{"formula": "Sc₂ZrPd", "sg": "P4/mmm, tetragonal", "case": "(110) surface plane, 4.6 Å thick film", "xc": "HISS", "work function [eV]": 3.2}
{"formula": "K₃HfTa₂O₉", "sg": "P3̄m1, trigonal", "case": "W_{Ta}, 1 of 6 replaced", "xc": "PET-OMAD-S (machine-learned potential)", "substitution energy [eV]": 0.0}
{"formula": "Zn2SbNi3O8", "sg": "R-3m", "case": "Au substituting for Zn, 1 in 4", "xc": "OFR2", "remark": "not the ground state; doubtful: it includes the strain energy of another functional's geometry", "substitution energy [eV]": 4.2}
{"formula": "ZrAuCu", "case": "thin film exposing the (100) face, about 8 Å thick, with titanium in place of the outermost gold", "xc": "DFT-PBEsol", "work function [eV]": 3.8}
{"formula": "CaYAgS₃", "sg": "P2₁/m, monoclinic", "case": "(100) surface plane, 14.6 Å thick film", "xc": "HISS", "remark": "doubtful: it includes the strain energy of another functional's geometry", "surface energy [J/m2]": 0.9}
{"formula": "La₂Rh₂Zn", "sg": "C2/c, monoclinic", "case": "(001) surface plane, 11.5 Å thick film", "xc": "DFT-r2SCAN", "calculated band gap [eV]": 0.0}
{"formula": "Cu2ZnSnSe4", "sg": "I-42m", "case": "Hf substituting for Sn, 1 in 5", "xc": "DFT-r2SCAN", "lattice constant a [Å]": 5.695, "lattice constant c [Å]": 11.38, "mean distance from the doped site to its 4 nearest neighbours [Å]": 2.535, "change in volume per atom [%]": -0.264}
{"formula": "Pd3S2", "sg": "R32", "case": "(10-11) surface, 8.7 Å film", "xc": "r2SCAN+SOC", "remark": "doubtful: it includes the strain energy of another functional's geometry", "surface energy [J/m2]": 0.6}